crystal  symmetry  system  method  remark  result
V3Cr5  Im-3m  neutral Cr vacancy (next to 8 Cr), 32-atom cell  DFT-PBEsol  -  mean density of states in a window of roughly ±0.4 eV centred on E<sub>F</sub> 0.941 states/eV per atom
Ti<sub>2</sub>ZnN MAX phase  -  Si<sub>Zn</sub> center, 1-in-8 replacement  r2SCAN+D3(BJ)-ATM  -  mean density of states in a window of roughly ±0.4 eV centred on E<sub>F</sub> 0.449 states/eV per atom
YSi<sub>3</sub>  I4/mmm  -  DFT-PBEsol  -  mean density of states in a window of roughly ±0.4 eV centred on E<sub>F</sub> 0.369 states/eV per atom
Ca<sub>2</sub>Pd<sub>3</sub>AuSi<sub>4</sub>  P-4m2  -  DFT-HSE06  -  mean density of states in a window of roughly ±0.4 eV centred on E<sub>F</sub> 0.379 states/eV per atom
Na<sub>8</sub>Cu<sub>5</sub>O<sub>10</sub>  Cm  V<sub>Cu</sub><sup>0</sup> center (site 2 of 3), calculated in a cell of 46 atoms  DFT (LDA)  -  mean density of states in a window of roughly ±0.4 eV centred on E<sub>F</sub> 0.304 states/eV per atom; total spin moment m<sub>s</sub> of the cell 0.000 Bohr magnetons; largest on-site spin moment 0.000 Bohr magnetons
Mo<sub>3</sub>Ru  Pm-3n  Co<sub>Ru</sub> center, x_Co = 25%  DFT-PBEsol  -  mean density of states in a window of roughly ±0.4 eV centred on E<sub>F</sub> 1.104 states/eV per atom; spin polarization near E<sub>F</sub> -1.01 %; total spin moment m<sub>s</sub> of the cell 0.508 Bohr magnetons; largest on-site spin moment 0.335 Bohr magnetons
In<sub>3</sub>Sn<sub>5</sub>  Pmmm  Sn<sub>In</sub><sup>0</sup> center (next to 2 In and 10 Sn), calculated in a cell of 32 atoms  DFT-HSE06  -  mean density of states in a window of roughly ±0.4 eV centred on E<sub>F</sub> 0.459 states/eV per atom
brownmillerite-type Ca<sub>2</sub>MnAlO<sub>5</sub>  -  -  DFT-r2SCAN  -  mean density of states in a window of roughly ±0.4 eV centred on E<sub>F</sub> 0.072 states/eV per atom; spin polarization near E<sub>F</sub> 100 %; largest on-site spin moment 3.472 Bohr magnetons
BaNi2Ge  P63/mmc  Sn substituting for Ge, 1 in 8  DFT-HSE06  -  mean density of states in a window of roughly ±0.4 eV centred on E<sub>F</sub> 0.516 states/eV per atom
Nb<sub>3</sub>W  R-3m  V<sub>W</sub><sup>0</sup> center, calculated in a cell of 32 atoms  DFT-r2SCAN  -  mean density of states in a window of roughly ±0.4 eV centred on E<sub>F</sub> 1.082 states/eV per atom
W<sub>2</sub>Mo<sub>5</sub>CrN<sub>8</sub>  P3m1  C<sub>N</sub> center (site 5 of 8), x_C = 12.5%  DFT-PBEsol  -  mean density of states in a window of roughly ±0.4 eV centred on E<sub>F</sub> 0.436 states/eV per atom
Ru<sub>7</sub>Ir<sub>5</sub>  P3m1  Co<sub>Ru</sub> center (site 4 of 7), x_Co = 14.3%  DFT-PBEsol  -  mean density of states in a window of roughly ±0.4 eV centred on E<sub>F</sub> 0.942 states/eV per atom; spin polarization near E<sub>F</sub> 0.99 %; total spin moment m<sub>s</sub> of the cell 1.061 Bohr magnetons; largest on-site spin moment 1.108 Bohr magnetons
CeCr2CSi2  P4/mmm  neutral Cr vacancy, 24-atom cell  DFT-r2SCAN  -  mean density of states in a window of roughly ±0.4 eV centred on E<sub>F</sub> 0.919 states/eV per atom
Ti<sub>2</sub>FeCoSb<sub>2</sub>  R3m  V<sub>Sb</sub><sup>0</sup> center (next to 1 Co and 3 Fe), calculated in a cell of 24 atoms  r2SCAN+rVV10  -  mean density of states in a window of roughly ±0.4 eV centred on E<sub>F</sub> 0.284 states/eV per atom
Y<sub>2</sub>ZnAl  Amm2  V<sub>Zn</sub><sup>0</sup> center, calculated in a cell of 24 atoms  DFT (LDA)  -  mean density of states in a window of roughly ±0.4 eV centred on E<sub>F</sub> 1.113 states/eV per atom
MoN  P3m1  Cd<sub>Mo</sub> center, 1-in-18 replacement  HSE03  -  mean density of states in a window of roughly ±0.4 eV centred on E<sub>F</sub> 0.429 states/eV per atom
Ca<sub>4</sub>GaSb  P4/mmm  V<sub>Sb</sub><sup>0</sup> center, calculated in a cell of 24 atoms  DFT (LDA)  -  mean density of states in a window of roughly ±0.4 eV centred on E<sub>F</sub> 0.495 states/eV per atom
Ni4Al2Si5Ge  P1  -  DFT-r2SCAN  -  mean density of states in a window of roughly ±0.4 eV centred on E<sub>F</sub> 0.191 states/eV per atom; mixing energy relative to Ni<sub>2</sub>AlGe<sub>3</sub> and Ni<sub>2</sub>AlSi<sub>3</sub> in the C2221 structure 3.969 meV atom⁻¹
BaAuSn  Imm2  neutral O interstitial, 24-atom cell  DFT-r2SCAN  -  mean density of states in a window of roughly ±0.4 eV centred on E<sub>F</sub> 0.281 states/eV per atom
PbHgSn<sub>2</sub>Se<sub>4</sub>  Cccm  -  DFT-r2SCAN  -  mean density of states in a window of roughly ±0.4 eV centred on E<sub>F</sub> 0.273 states/eV per atom
Ni<sub>5</sub>InP  P4/mmm  S<sub>P</sub> center, 1-in-4 replacement  DFT-PBEsol  doubtful: the average over energy may be far from the value at the Fermi level itself, and can even change the other way  mean density of states in a window of roughly ±0.4 eV centred on E<sub>F</sub> 0.437 states/eV per atom
Ru<sub>2</sub>Al<sub>11</sub>Pb  P1  well-separated dopants  DFT-HSE06  doubtful: the average over energy may be far from the value at the Fermi level itself, and can even change the other way  mean density of states in a window of roughly ±0.4 eV centred on E<sub>F</sub> 0.239 states/eV per atom
Y<sub>6</sub>As<sub>2</sub>PTe<sub>3</sub>  P-1  Cl<sub>Te</sub> center (site 2 of 2), 1-in-9 replacement  DFT (LDA)  -  mean density of states in a window of roughly ±0.4 eV centred on E<sub>F</sub> 0.372 states/eV per atom
Ta<sub>2</sub>TiSi<sub>3</sub>C<sub>6</sub>  P3m1  -  r2SCAN+D3(BJ)  -  mean density of states in a window of roughly ±0.4 eV centred on E<sub>F</sub> 0.288 states/eV per atom